DFT results

## ScIn₂AlN₄ (space group C2/m)
PBEsol results
hole eff. mass (directional harmonic avg.): 0.469 mₑ

## Pb3WO5BrCl (space group Cmcm), -2% biaxial strain in the (010) plane
PBE results
hole eff. mass (directional harmonic avg.): 0.840 mₑ
E(ε) − E(0): 4.279 meV/atom
⟨σ∥⟩ (tension positive): -1.728 GPa

## CdSnO₂ (space group P2₁/m)
PBE+D3(BJ) results
hole eff. mass (directional harmonic avg.): 0.892 mₑ

## Ge₂SeTe, 2D form, in-plane strain: +1.5%, biaxial
r2SCAN+rVV10 results
hole eff. mass (directional harmonic avg.): 0.200 mₑ
E(ε) − E(0): 3.230 meV/atom
average in-plane stress σ2D (+ tensile, − compressive): 1.648 N/m

## ScInSn₂Al₂O₈ (space group Pm), at p = 3 GPa
PBE results
remark: doubtful
hole eff. mass (directional harmonic avg.): 1.300 mₑ

## Ba₂ZrSnO₆ (space group P4/mmm)
r2SCAN results
remark: doubtful
hole eff. mass (directional harmonic avg.): 1.415 mₑ

## Ge₃Si₃N₈ (space group C2), [001] axis strained uniaxially by +1.2%
GLLB-SC results
remark: doubtful
hole eff. mass (directional harmonic avg.): 1.338 mₑ

## brownmillerite barium indate, uniaxial ε_[100] = +2%, ε⊥ = 0
PBEsol results
remark: doubtful
hole eff. mass (directional harmonic avg.): 0.713 mₑ

## Sn₄S₂SeTe (space group Pm)
rev-vdW-DF2 results
hole eff. mass (directional harmonic avg.): 0.604 mₑ

## Al2SeS, sheet, on the lattice of Ga2SeS
PBE results
hole eff. mass (directional harmonic avg.): 2.264 mₑ

## Ba₃ZrTi₂O₉ (space group P4/mmm), strained +3% in shear between [110] and [001]
optB88-vdW results
hole eff. mass (directional harmonic avg.): 1.253 mₑ

## lanthanum sesquiselenide (space group R3̄m)
PBE+D3(BJ) results
hole eff. mass (directional harmonic avg.): 0.802 mₑ

## Sn₂SSe₃ (space group P2/m), +3.6% biaxial strain parallel to (001), zero out-of-plane strain
PBE+D3(BJ) results
hole eff. mass (directional harmonic avg.): 0.529 mₑ
E(ε) − E(0): 25.06 meV/atom
⟨σ∥⟩ (tension positive): 4.171 GPa

## ZrSi₃O₈ (space group Fmm2), +3% biaxial strain parallel to (100), zero out-of-plane strain
r2SCAN results
remark: doubtful
hole eff. mass (directional harmonic avg.): 1.929 mₑ

## NaAlTe₂ (space group I4/mcm), -1% (001) biaxial strain
PBE results
hole eff. mass (directional harmonic avg.): 0.741 mₑ
E(ε) − E(0): 0.916 meV/atom
⟨σ∥⟩ (tension positive): -0.498 GPa

## silver(I) tetrafluoroborate (space group Cmcm)
LAK results
remark: doubtful
hole eff. mass (directional harmonic avg.): 5.237 mₑ

## Mo₂SSe₃ (space group P3m1), +1% (0001) biaxial strain
GFN1-xTB (tight binding) results
remark: doubtful: it relaxed to a cell whose proportions differ from the given one's by over 8%
hole eff. mass (directional harmonic avg.): 1.252 mₑ
E(ε) − E(0): 1.834 meV/atom
⟨σ∥⟩ (tension positive): 1.517 GPa

## MgCaZnO₃ (space group P3m1)
PBE results
remark: doubtful
hole eff. mass (directional harmonic avg.): 1.290 mₑ

## CdZn5S6 (space group P3m1)
r2SCAN results
hole eff. mass (directional harmonic avg.): 0.623 mₑ

## Hg₂Zn₆S₇Se (space group P3m1)
mBJ results
hole eff. mass (directional harmonic avg.): 0.760 mₑ

## Ga₆P₅As (space group P4̄m2)
PBEsol results
hole eff. mass (directional harmonic avg.): 0.189 mₑ

## ScInN₂ (space group P4/mmm), uniaxial ε_[110] = +1%, ε⊥ = 0
PBEsol results
remark: doubtful
hole eff. mass (directional harmonic avg.): 0.520 mₑ

## yttrium borate (space group Pm3̄m)
LDA (VWN) results
hole eff. mass (directional harmonic avg.): 0.737 mₑ

## thortveitite-type indium disilicate, +2% (001) biaxial strain
PBE results
remark: doubtful
hole eff. mass (directional harmonic avg.): 4.059 mₑ

## Ca₃PH₃ (space group Pm3̄m), in the Ca₃PF₃ lattice
PBEsol results
hole eff. mass (directional harmonic avg.): 1.288 mₑ

## BaSrZr₂O₆ (space group Imm2), at p = 8 GPa
PBEsol results
remark: doubtful
hole eff. mass (directional harmonic avg.): 9.271 mₑ

## lead(II) chloride, 2D form, in the PbBr₂ lattice
LDA results
hole eff. mass (directional harmonic avg.): 1.582 mₑ

## Ba3ZrPbSnO9 (space group Amm2)
TPSS results
hole eff. mass (directional harmonic avg.): 1.232 mₑ

## Bi₂ZrWO₈ (space group C2), -2.4% (010) biaxial strain
PBE results
hole eff. mass (directional harmonic avg.): 0.632 mₑ

## aluminum oxide (space group Pnnm)
PBE results
remark: doubtful
hole eff. mass (directional harmonic avg.): 2.370 mₑ

## alpha-zinc phosphide (space group P4₂/nmc), [110] axis strained uniaxially by -3%
PBE results
remark: doubtful: the gap is so narrow that the bands may be inverted
hole eff. mass (directional harmonic avg.): 0.187 mₑ

## ZrSiC2 (space group P63mc), +2.4% biaxial strain in the (0001) plane
PBE results
hole eff. mass (directional harmonic avg.): 0.872 mₑ